Task: estimate the r2SCAN result for Ge1 Pd1 Pt1 Si1 in Pm ([001] axis strained uniaxially by +2%).
Answer: distance from platinum to the furthest atom in its first coordination sphere 3.055 angstrom and mean transverse strain ε_trans -0.699 %